Computed values

Q: What does rev-vdW-DF2 give for In5Ga3S8 (Cm)?
A: The E_form is -0.64 eV/atom.

Q: What does PET-MAD-S 1.6 (machine-learned potential) give for ordered Fr2Sb0.5As2.5 (Cm, No. 8)?
A: The E_form is -0.47 eV/atom.

Q: What does LDA give for MnTl2GeCl6 (R-3, No. 148) (remark: not the ground state; doubtful: it includes the strain energy of another functional's geometry)?
A: The E_form is -1.12 eV/atom.

Task: estimate the PBEsol result for AgMg3Sr4 (P4/mmm, No. 123).
Answer: E_form -0.10 eV/atom

Task: estimate the HSE06 result for Cu3Ni2Mg (R-3m, No. 166) (remark: doubtful: it includes the strain energy of another functional's geometry).
Answer: E_form 0.04 eV/atom

Q: What does r2SCAN give for In4CaSr2O9 (R32, No. 155)?
A: The E_form is -2.27 eV/atom.

Task: estimate the TM result for Ce2Si7 (Cmmm, No. 65) (remark: doubtful: it includes the strain energy of another functional's geometry).
Answer: E_form -0.52 eV/atom

Q: What does LDA give for MgCd2HgTe4 (I-4) (remark: doubtful: it includes the strain energy of another functional's geometry)?
A: The E_form is -0.42 eV/atom.

Task: estimate the PET-MAD-S 1.6 (machine-learned potential) result for Pt4Pd2Y2Si (C2/m, No. 12).
Answer: E_form -1.10 eV/atom

Task: estimate the PBEsol result for Pb5Sn7Au2Ni6 (Pm, No. 6).
Answer: E_form -0.11 eV/atom

Q: What does r2SCAN+rVV10 give for Sc4Ga2Ge3O15 (Cc) (remark: doubtful: it includes the strain energy of another functional's geometry)?
A: The E_form is -2.77 eV/atom.

Task: estimate the r2SCAN+SOC result for La3CSb (P63/mmc).
Answer: E_form -0.79 eV/atom

Task: estimate the WC result for In2YBa (P4/mmm, No. 123) (remark: doubtful: it includes the strain energy of another functional's geometry).
Answer: E_form -0.49 eV/atom

Q: What does SOGGA give for Pt9Ag5Au (Cm) (remark: doubtful: it includes the strain energy of another functional's geometry)?
A: The E_form is -0.01 eV/atom.

Q: What does r2SCAN give for PdRh2Ti3 (P4/mmm, No. 123)?
A: The E_form is -0.71 eV/atom.

Task: estimate the PBEsol result for Ni5Al3 (Pbam).
Answer: E_form -0.58 eV/atom